Simulation summary

Within rev-vdW-DF2, the (0001) surface of RhAl3 [P63/mmc] (3.9 Å film) (remark: doubtful: it includes the strain energy of another functional's geometry) is found to have a surface formation energy of 1.71 J/m2.
The (110) surface of YTaN2O [Pmc21] (12.5 Å film) was studied in r2SCAN, where its surface formation energy equals 1.53 J/m2.
a (101)-oriented Ir₄Nb₅Pd surface [#123] (5.6 Å thick film) was studied in PET-OMAD-S (machine-learned potential), where its surface formation energy equals 2.80 J/m2.
Within HSE06, a (101̄0)-oriented Al₃AuRh₂Zr₃ surface [#189] (12.5 Å thick film) (remark: doubtful: it includes the strain energy of another functional's geometry) is found to have a surface formation energy of 2.17 J/m2.
Within HSE06, a (010)-oriented F₆GaPd surface [#2] (7.5 Å thick film) (remark: doubtful: it includes the strain energy of another functional's geometry) is found to have a surface formation energy of 0.44 J/m2.
Within PBEsol, a (010)-oriented In₆Mg₅Sr surface [#65] (14.2 Å thick film) is found to have a surface formation energy of 0.73 J/m2.
a (010)-oriented GaGeLaZn₂ surface [#44] (8.6 Å thick film) was studied in LDA (remark: doubtful: it includes the strain energy of another functional's geometry), where its surface formation energy equals 1.11 J/m2.
a (110)-oriented AuGa₂Pt surface [#26] (9.3 Å thick film) was studied in r2SCAN+SOC (remark: doubtful: it includes the strain energy of another functional's geometry), where its surface formation energy equals 1.03 J/m2.